vdW-DF2 run on MoRu6Al5 [Immm], Ir substituting for Ru (next to 7 Al and 1 Mo), 1 in 12 finished: density of states N(E) averaged over approximately EF ± 0.4 eV = 0.446 states/eV per atom
rMS-RPBEl run on TlRbS [R3m, #160], radium dopant on a rubidium site, 1 of 12 replaced finished: total spin magnetic moment of the cell = 0.999 μ_B, maximum site-projected spin moment = 0.085 μ_B
HSE06+D3(BJ) run on TiZr2Se3Te3 [P3m1, #156], phosphorus dopant on a selenium site (site 3 of 3), 1 of 12 replaced finished: substitutional energy = 1.7 eV
DFT-PBEsol run on HgCsBrI2 [P2_1/m, #11] finished: calculated Eg = 2.0 eV
PET-OMAD-S (machine-learned potential) run on Cu4AuSc5 [P4/mmm, #123] finished: volume = 17 Å³/atom
DFT-PBEsol run on Ti4NbN4 [I4/m], (100) surface, 13.3 Å film finished: calculated Eg = 0.0 eV
DFT (r2SCAN) run on CuHg2InS4 [Pmn21], Pb substituting for Cu, 1 in 4 finished: a = 8.261 angstrom, unit-cell parameter b = 7.149 angstrom, unit-cell edge length c = 6.708 angstrom, doped-site bond distance d_avg, averaged over the 4 nearest neighbours = 2.825 angstrom, relative change in volume per atom = 5.218 %
hybrid DFT (HSE06) run on YCu2Ga2 [I4/mmm] finished: density of states N(E) averaged over approximately EF ± 0.4 eV = 0.384 states/eV per atom
DFT (r2SCAN) run on PtTi (001) surface [Pnma, #62], 10.9 Å thick film finished: density of states N(E) averaged over approximately EF ± 0.2 eV = 0.745 states/eV per atom
DFT (r2SCAN) run on ZrTiNi4Al2 [P4/mmm] finished: calculated Eg = 0.0 eV
DFT-PBEsol run on Sn6Mn6Sc [P6/mmm, #191], antimony dopant on a tin site (site 3 of 3), 1 of 18 replaced (remark: doubtful) finished: total spin magnetic moment of the cell = 37.08 μ_B
PBEsol+DMFT run on ZrFe6Ge4 (0001) surface [R-3m, #166], 6.6 Å thick film (remark: not the ground state) finished: maximum dynamically screened moment of a d shell in the paramagnetic state = 1.941 μ_B, maximum equal-time d-shell moment = 2.437 μ_B, QP mass enhancement = 4.490
DFT (r2SCAN) run on Sn3Mo2Te10 [C2/m, #12] finished: volume = 31 Å³/atom
DFT (LDA) run on Sn2RhLa (001) surface [Cmcm, #63], 9.2 Å thick film finished: work function = 4.3 eV
DFT-PBEsol run on Ni2AuCu [I-4m2], neutral Au vacancy, 32-atom cell, from the pure elements finished: defect formation enthalpy ΔHf = 2.0 eV
PBEsol+SOC run on Cs2RhF4Cl2 [I4/mmm], (100) surface, 3.5 Å film finished: maximum site-projected spin moment = 0.572 μ_B, largest absolute orbital contribution to an atom's magnetic moment = 0.299 μ_B
DFT-PBEsol run on CuAg3 [R-3m, #166] (remark: without LO-TO splitting) finished: maximum zone-center phonon frequency (no LO-TO splitting) = 212 cm-1
OFR2 run on Ni6PdMn [P-6m2, #187] finished: net magnetization = 1.0 μB per atom
BEEF-vdW run on CoRuSc4 [I422, #97], neutral vacant cobalt site, 24-atom cell, chemical potentials of the pure elements (remark: doubtful: it includes the strain energy of another functional's geometry) finished: defect formation enthalpy ΔHf = 1.4 eV
r2SCAN+rVV10 run on SnMo2WS8 [P3m1, #156], neutral sulfur-on-molybdenum antisite defect (site 1 of 2), 36-atom cell, chemical potentials of the pure elements finished: defect formation enthalpy ΔHf = 5.6 eV
DFT (r2SCAN) run on NaLi2LaBi2 [C2/m], neutral Li vacancy, 24-atom cell, from the pure elements finished: defect formation enthalpy ΔHf = 1.4 eV
DFT-PBEsol run on ZnBeTeSe [Pmc2_1, #26] finished: mean separation ⟨d⟩ between selenium and its 4 closest neighbors = 2.369 angstrom
HSEsol run on PtRu2Sc3 [P-3m1, #164], neutral vacant platinum site, 36-site supercell finished: density of states N(E) averaged over approximately EF ± 0.4 eV = 0.396 states/eV per atom
DFT-PBEsol run on Cu4RuY5 (110) surface [P4/mmm, #123], 7.2 Å thick film finished: work function = 3.4 eV
r2SCAN+rVV10 run on GaNbO4 [I41md] finished: hole effective mass mh* harmonically averaged over directions = 1.843 m0
DFT-PBEsol run on Ir5Y2P2 [P4/mmm, #123], neutral vacant phosphorus site, 36-atom cell, chemical potentials of the pure elements finished: defect formation enthalpy ΔHf = 3.8 eV
DFT-PBEsol run on Sc3SeS2 [Immm, #71] finished: density of states N(E) averaged over approximately EF ± 0.2 eV = 0.527 states/eV per atom, Hill-averaged shear modulus GH = 54.27 GPa, Young's modulus (Voigt–Reuss–Hill average) = 138.4 GPa, isotropic Poisson ratio (VRH) = 0.275, isotropic aggregate VP = 6.380 km/s, aggregate shear-wave velocity VS = 3.555 km/s
DFT (r2SCAN) run on Zn2CoLa6 [P-62m, #189], gallium dopant on a zinc site, 1 of 6 replaced finished: a = 8.780 angstrom, unit-cell edge length c = 3.821 angstrom, doped-site bond distance d_avg, averaged over the 11 nearest neighbours = 3.402 angstrom, relative change in volume per atom = 0.026 %
r2SCAN+SOC run on Zn3AuAgRh [I4/mmm, #139] finished: ΔHf = -0.3 eV/atom
DFT-PBEsol run on Ti2CrIr [Fm-3m] finished: net magnetization = 0.1 μB per atom
r2SCANh run on H2VO3 [C2/c, #15], tantalum dopant on a vanadium site, x_Ta = 25% (remark: doubtful) finished: calculated largest energy gap near the Fermi level = 1.015 eV
hybrid DFT (HSE06) run on Al4InAs2Sb3 [Cm, #8], neutral indium-on-arsenic antisite defect (site 2 of 2), 30-atom cell, chemical potentials of the pure elements (remark: doubtful: it includes the strain energy of another functional's geometry) finished: defect formation enthalpy ΔHf = 3.3 eV